Computed values

| formula | case | method | remark | result |
|---|---|---|---|---|
| the reaction chd* → cyclo[CH2CHCHCHCHCH]* + H* on Al-terminated γ-TiAl(110) | chd: 1,3-cyclohexadiene | rev-vdW-DF2 | not checked against measurements | ΔE_rxn (species adsorbed separately) -0.31 eV |
| Pt(CH3)2(CO)2 dissociation into Pt(CH3)2(CO) and CO on the Si-terminated (011) surface of PtSi (lattice axes b < a < c) | - | RPBE//rev-vdW-DF2 | this method puts whole depositions too far uphill | ΔE_rxn (species adsorbed separately) -0.05 eV |
| a-Si3N4 slab terminated by NH2 (4.3 nm⁻²) and NH (4.3 nm⁻²) | reaction Mo(CO)6 → Mo(CO)5* + CO at a full inhibitor layer of benzotriazole (bound by benzotriazole + NH2* → C6H4N3* + NH3; 3.4 per nm²), in-plane cell area 1.16 nm² | rev-vdW-DF2//r2SCAN+rVV10 | not checked against measurements; its edge-sharing tetrahedra may be unusually reactive; one patch of a glass that a learned potential made; the slab has a lower form | reaction energy with the products still adsorbed, referenced to the separated reactants 1.53 eV; overall reaction energy, separated reactants to separated products 1.63 eV |
| the reaction Mo((CH3)3CN)2(N(CH3)2)2(NH)* → Mo((CH3)3CN)2(N(CH3)2)2* + NH* on Mo/N-terminated β-Mo2N(001) | - | RPBE//rev-vdW-DF2 | this method puts whole depositions too far uphill | ΔE_rxn (species adsorbed separately) -0.74 eV |
| elementary step Si(CH3)(OC(CH3)(CHC(CH3)(O)))* → SiOC(CH3)(CHC(CH3)(O))* + CH3* over Co(0001) | - | optB88-vdW//rev-vdW-DF2 | not checked against measurements | ΔE_rxn (species adsorbed separately) 0.68 eV |
| AlN(0001) with 3/4 ML NH2 and 1/4 ML NH3 on the top-layer Al atoms | reaction N-H* + Mo(MeCp)(CO)2(NO) → N-Mo(CO)2(NO)* + MeCpH (Mo(MeCp)(CO)2(NO) = dicarbonyl(methylcyclopentadienyl)(nitrosyl)molybdenum), in-plane cell area 1.00 nm² | rev-vdW-DF2//r2SCAN+rVV10 | not checked against measurements; the polar slab has an unscreened field | overall reaction energy, separated reactants to separated products 0.34 eV; ΔEr for non-interacting reactants going to non-interacting products, with the surface annealed 0.06 eV |
| elementary step NH2N* + * → NHN* + H* on Ir(211) | - | rev-vdW-DF2 | not checked against measurements | ΔE_rxn (species adsorbed separately) -0.35 eV |
| amorphous SiO2 functionalized with Si-CH3 at 4.1 groups per nm² | etch step (*O)2Si(CH3)2 + HF(g) + HF(g) → (*O)2SiF(CH3) + CH4(g) + HF(g) (HF replacing CH3, with a second HF as the proton's relay), reacting Si: initial d(Si-O) = 1.64, 1.65 Å, d(Si-C) = 1.84, 1.85 Å, 1.85 Å bond broken, 1.45 nm² supercell | RPBE//r2SCAN+rVV10 | not checked against measurements; may include the release of crowding strain; one patch of a glass that a learned potential made; one site of one small amorphous model | overall reaction energy (isolated reactants to isolated products) -1.68 eV; final-state energy relative to the separated reactants (products still adsorbed) -1.49 eV |
| TaH(CH3)3Cl_ads → Ta(CH3)3Cl_ads + H_ads on aluminum-terminated Al3Ta(110) | - | RPBE//rev-vdW-DF2 | this method puts whole depositions too far uphill | ΔE_rxn (species adsorbed separately) 0.13 eV |
| amorphous HfO2 | reaction Hf-O + H2O → Hf-OH + H-O of one molecule with one Hf-O bond, at one 1.92 Å bond picked for a low transition state and for a low product, with the attacked Hf bonded to 7 O, and the leaving O to 2 Hf at an angle of 113° to the bond | PBE0-D3(BJ) on r2SCAN+rVV10 geometries | the same calculation in r2SCAN+rVV10 missed its lab check on reaction energies; a learned potential made the glass; other bonds change too; the search is unsure in glasses with a metal; the attacked bond doesn't fully break | net reaction energy E_rxn (reference: molecule in vacuum and empty glass matrix, negative values favorable) -1.35 eV |
| H2(a) + O(a) → OH(a) + H(a) on W(110) | - | r2SCAN+rVV10//rev-vdW-DF2 | not checked against measurements | ΔE_rxn (species adsorbed separately) 0.20 eV |
| reaction RhCp(CO)2* → RhCp(CO)* + CO* on Si-terminated MnP-type RhSi(011) (axes b < a < c) | - | RPBE//rev-vdW-DF2 | this method puts whole depositions too far uphill | ΔE_rxn (species adsorbed separately) -0.66 eV |